Simulation summary

* TaMoPt2Se8 (P-6m2, No. 187), +1.6% uniaxial deformation along [1-100], cell otherwise fixed: rev-vdW-DF2 electronic DOS in a window of about ±0.4 eV centered on the Fermi energy 0.554 states/eV per atom, E_strained − E_unstrained 1.855 meV/atom, uniaxial stress (+ tensile, − compressive) 1.752 GPa
* TaMo7N8 (P3m1): DFT (PBEsol) electronic DOS in a window of about ±0.4 eV centered on the Fermi energy 0.444 states/eV per atom
* Rh5B4 (P63/mmc), at 6 GPa: AM05 electronic DOS in a window of about ±0.4 eV centered on the Fermi energy 0.320 states/eV per atom
* Ti5Ge3 (P63/mcm, No. 193): DFT (PBEsol) electronic DOS in a window of about ±0.4 eV centered on the Fermi energy 0.733 states/eV per atom